LaLu3S6 in No. 11
functional: r2SCAN
shear modulus G: 40 GPa
tensile modulus: 102 GPa

As2TeSe2 in No. 12
functional: r2SCAN
shear modulus G: 12 GPa
tensile modulus: 30 GPa